Calculated properties

| Crystal | System | Functional | Remark | Result |
|---|---|---|---|---|
| the reaction ZnBr2* → ZnBr* + Br* on Mo(110) | - | harmonic transition-state theory on optB88-vdW//rev-vdW-DF2 | the same calculation in rev-vdW-DF2 missed its lab check on barriers; no saddle, as the path falls straight to the products; a reactant or product has no intact minimum | lg(k_rev/s⁻¹) at 300 °C, site-normalised, unit coverages 6.7 |
| the reaction H2O* + Cl* → HCl* + OH* on Si-terminated tetragonal MoSi2(112) | - | harmonic transition-state theory on RPBE//rev-vdW-DF2 | - | lg(k_rev/s⁻¹) at 300 °C, site-normalised, unit coverages 10.7 |
| dissociation of adsorbed N2 into 2 N adatoms on Ru(0001) with NH preadsorbed at 9.8 nm⁻² | 1.02 nm² cell | harmonic transition-state theory on optB88-vdW//rev-vdW-DF2 | the same calculation in rev-vdW-DF2 missed its lab check on clean surfaces' barriers; the barrier may be too high, as the path starts above the reactants' lowest state; the layer rearranges into a higher form than its reference, and a lower one may exist | lg(k_rev/s⁻¹) at 300 °C, site-normalised, unit coverages -4.0; decadic logarithm of the reactive sticking coefficient at 300 °C in the absence of blocking by the layer -22.5 |
| surface reaction Co(CH3)Cl(ads) + H(ads) → CoCl(ads) + CH4(ads) on Al/Co-terminated CoAl(110) | - | harmonic transition-state theory on RPBE//rev-vdW-DF2 | the program warned about an electronic state; the saddle is only one stage's, and another may be higher; DFT didn't follow the whole path | lg(k_rev/s⁻¹) at 300 °C, site-normalised, unit coverages 0.1 |
| elementary step CH3CH(CH3)CH3* + * → CH3CH(CH2)CH3* + H* on Al3Ta(110) with Al termination | - | harmonic transition-state theory on RPBE//rev-vdW-DF2 | - | lg(k_rev/s⁻¹) at 300 °C, site-normalised, unit coverages 3.5; common logarithm of the reaction probability per molecule striking the surface from the gas at 300 °C -19.5 |
| the reaction Rh(MeCp)(chd)* + O* → Rh(MeCp)* + cyclo[CH(O)CHCH2CH2CHCH]* on Rh(211) | chd: 1,3-cyclohexadiene | harmonic transition-state theory on RPBE//rev-vdW-DF2 | the barrier may be too low, as DFT didn't follow the whole path; DFT didn't follow the whole path | lg(k_rev/s⁻¹) at 300 °C, site-normalised, unit coverages -8.9 |
| MoO(HCl)(NH)Cl2* → MoO(NH)Cl2* + HCl* on the Mo/N-terminated β-Mo2N(001) surface | - | harmonic transition-state theory on optB88-vdW//rev-vdW-DF2 | the same calculation in rev-vdW-DF2 missed its lab check on barriers; a lower minimum than the products' lies just after the saddle; only an estimate, as no saddle converged | lg(k_rev/s⁻¹) at 300 °C, site-normalised, unit coverages 9.8 |
| the reaction CH2C* → CH2* + C* on Si-terminated PtSi(011) (axes b < a < c) | - | harmonic transition-state theory on rev-vdW-DF2 | this method missed its lab check on barriers | lg(k_rev/s⁻¹) at 300 °C, site-normalised, unit coverages 3.3 |
| reaction TiCpCl3* → Ti(cyclo[CCHCHCHCH])Cl3* + H* on Si-terminated C54-TiSi2(111) | - | harmonic transition-state theory on RPBE//rev-vdW-DF2 | - | lg(k_rev/s⁻¹) at 300 °C, site-normalised, unit coverages 3.2; common logarithm of the reaction probability per molecule striking the surface from the gas at 300 °C -18.7 |
| bond scission of adsorbed Mo(CO)5 that gives Mo(CO)4* and CO* on the Si-terminated (110) surface of Mo3Si | - | harmonic transition-state theory on optB88-vdW//rev-vdW-DF2 | the same calculation in rev-vdW-DF2 missed its lab check on barriers; the saddle is mainly another motion than the bond's breaking | lg(k_rev/s⁻¹) at 300 °C, site-normalised, unit coverages 1.9 |
| the reaction AlH(CH3)2* + TiCl4* → AlH(CH3)2Cl* + TiCl3* on Al-terminated γ-TiAl(110) | - | harmonic transition-state theory on optB88-vdW//rev-vdW-DF2 | the same calculation in rev-vdW-DF2 missed its lab check on barriers; a bond is so stretched that an adsorbate may be little more than its pieces | lg(k_rev/s⁻¹) at 300 °C, site-normalised, unit coverages 10.0 |
| reaction Cu(acac)2* + H* → Cu(acac)* + Hacac* on Al-terminated θ-CuAl2(001) | Hacac: acetylacetone (enol), acac: acetylacetonate | harmonic transition-state theory on rev-vdW-DF2 | this method missed its lab check on barriers; the surface itself rearranges; the barrier may be far too high, as the path may not begin at the reactant's lowest pose | lg(k_rev/s⁻¹) at 300 °C, site-normalised, unit coverages -8.0 |
| elementary step SiHOCH3* + * → SiOCH3* + H* on NbSi2(10-12) with Si termination | - | harmonic transition-state theory on optB88-vdW//rev-vdW-DF2 | the same calculation in rev-vdW-DF2 missed its lab check on barriers | lg(k_rev/s⁻¹) at 300 °C, site-normalised, unit coverages 9.4 |
| reaction N2H4* + Cl* → NH2NH* + HCl* on the Ir(111) surface | - | harmonic transition-state theory on rev-vdW-DF2 | this method missed its lab check on barriers | lg(k_rev/s⁻¹) at 300 °C, site-normalised, unit coverages 10.2 |
| decomposition of adsorbed Al(CH3)Cl2 to adsorbed AlCl2 and adsorbed CH3 on the W(110) surface | - | harmonic transition-state theory on r2SCAN+rVV10//rev-vdW-DF2 | the same calculation in rev-vdW-DF2 missed its lab check on barriers; a pose with a barely broken bond is lower; no saddle, as the path falls straight to the products | lg(k_rev/s⁻¹) at 300 °C, site-normalised, unit coverages 8.7 |
| reaction B2* → 2 B* on Ni-terminated δ-Ni2Si(100) (axes b < a < c) | - | harmonic transition-state theory on r2SCAN+rVV10//rev-vdW-DF2 | the same calculation in rev-vdW-DF2 missed its lab check on barriers; the saddle has no imaginary mode on a rigid slab; the surface itself rearranges; a lower minimum than the products' lies just after the saddle | lg(k_rev/s⁻¹) at 300 °C, site-normalised, unit coverages 10.3 |